DFT results

crystal, symmetry, system, functional, remark, formation enthalpy [eV]
monoclinic Sc4Al3N7, Cm, "neutral scandium vacancy (VSc) (site 1 of 4), pure-element reservoirs, 42-atom supercell", PBEsol, doubtful, 8.94